| crystal | symmetry | case | method | remark | result |
|---|---|---|---|---|---|
| (110)-oriented Sc3ZrCu4 surface | P4/mmm, #123 | outermost layer Sc3ZrCu4, subsurface Sc3ZrCu4 | r2SCAN | - | local magnetic moment of the topmost Zr atoms 0.23 μ_B |
| K2CuF4 (potassium tetrafluorocuprate(II)) | Cmce, #64 | (001) surface plane, outermost layer F, subsurface K2CuF2 | r2SCAN | - | local magnetic moment of the topmost Cu atoms 0.75 μ_B |
| ZnVO3 | Cmcm | (010) surface, ending in O over ZnV | r2SCAN+U | - | local magnetic moment of the topmost V atoms 0.69 μ_B |
| (010)-oriented Sc2V4O9 surface | P2/c, #13 | outermost layer 3 O, subsurface 4 O | r2SCAN+U | - | local magnetic moment of the topmost V atoms 1.45 μ_B |
| (10-2)-oriented monoclinic MnSb2S4 surface | C2/m, #12 | outermost layer Sb, subsurface S, S, S and S | r2SCAN+rVV10 | - | local magnetic moment of the topmost Mn atoms 4.29 μ_B |
| (100)-oriented barium gadolinium niobate double perovskite surface | I4/m, #87 | outermost layer O, subsurface O and Ba2GdNbO2 | r2SCAN | - | local magnetic moment of the topmost Gd atoms 6.75 μ_B |
| (001)-oriented CaCu2O3 surface | Pmmn, #59 | outermost layer Ca, subsurface O | r2SCAN | The ionisation energy lies outside the usual range, so it may be wrong | local magnetic moment of the topmost Cu atoms 0.48 μ_B |
| (101)-oriented tetragonal SrCuO2 surface | - | outermost layer half a plane of O, subsurface SrCuO | r2SCAN | - | local magnetic moment of the topmost Cu atoms 0.39 μ_B |